Calculated properties

We ran PBEsol+DMFT on a neutral vacant Ir site (VIr) in AlCoIrMn (#216) (supercell of 32 atoms) and found that its largest lasting moment of a d shell in the paramagnet is 3.506 μB and its largest instantaneous moment of a d shell is 3.678 μB. We ran PBEsol+DMFT on Ni$_{2}$Pt$_{3}$Fe$_{4}$ (#12) and found that its largest lasting moment of a d shell in the paramagnet is 2.419 μB and its largest instantaneous moment of a d shell is 2.710 μB. When ZrNbBi (Fmmm) is calculated with PBEsol+DMFT, the largest lasting moment of a d shell in the paramagnet is 0.051 μB, the largest instantaneous moment of a d shell is 1.699 μB and the mass enhancement of the quasiparticles is 1.054. We ran PBEsol+DMFT on inverse Heusler AlFeMn$_{2}$ (#216) and found that its largest lasting moment of a d shell in the paramagnet is 2.076 μB and its largest instantaneous moment of a d shell is 2.665 μB.